Calculated properties

an adlayer of N(CH3)2 on Si-terminated TaSi2(10-12), 1.53 nm² cell; rev-vdW-DF2; work function (2.6 per nm²) 3.56 eV; mean Bader charge per adsorbate (2.6 per nm²) -0.75 e; work function (3.9 per nm²) 3.40 eV; mean Bader charge per adsorbate (3.9 per nm²) -0.75 e
single gas-phase pair of neutral Rb and Pt atoms, lowest electronic state found, head-on collision, by centre-of-mass energy; scalar-relativistic LDA (remark: not checked against measurements); distance of closest approach (at 300 eV) 0.947 Å; distance of closest approach (at 1000 eV) 0.706 Å; distance of closest approach (at 3000 eV) 0.517 Å